Computed values

BN (F-43m, #216), Va_{B}–H_{i} center, charge -2, atom: B with 4 N at 1.48 to 1.61 Å, 2.5 Å from the defect by HSE06 ΔSCF on r2SCAN geometries (remark: such values missed their lab check, which had only other elements) => B 1s binding energy shift with respect to the pristine bulk -1.72 eV
the gas-phase dissociative electron attachment e⁻ + NbCl5(OH2) → NbCl4(OH2) + Cl⁻ by r2SCAN-D4//ωB97X-D3(BJ) (remark: not checked against measurements) => 0 K thermochemical threshold energy -0.44 eV